Simulation summary

Within transition-state theory on rev-vdW-DF2//r2SCAN+rVV10, the reaction [C6H4N3]* + Ru(tmm)(CO)3 → [C6H4N3]Ru(tmm)(CO)2* + CO (Ru(tmm)(CO)3 = tricarbonyl(trimethylenemethane)ruthenium) at a full inhibitor layer of benzotriazole (bound by benzotriazole + OH* → C6H4N3* + H2O; 2.1 per nm²) on non-crystalline SiO2 with 4.1 surface OH groups per square nanometer (1.45 nm² supercell, gas pressure 10 Pa) (remark: not checked against measurements; from a constrained structure, not a true saddle; one patch of a glass that a learned potential made; the separated products may be too high; the slab has a lower form; the true top may be higher; with estimated vibrations) is found to have a log10 of the net rate per site in s⁻¹ at 150 °C, ignoring competing reactions of -8.0, a log10 of the net rate per site in s⁻¹ at 250 °C, ignoring competing reactions of -6.8 and a log10 of the net rate per site in s⁻¹ at 350 °C, ignoring competing reactions of -6.0.